First-principles data

TiCuAl2 [Imm2, orthorhombic], uniaxial strain ∥ [010]: +4.5% by PBEsol → volume 15.0 Å³ per atom
PdAu3Cu [P3m1, trigonal] by PET-OMat-S (machine-learned potential) → volume 18.6 Å³ per atom